Computed values

Compound, Theory, Heat of formation [eV per atom]
zinc-blende beryllium telluride, PBE, -0.36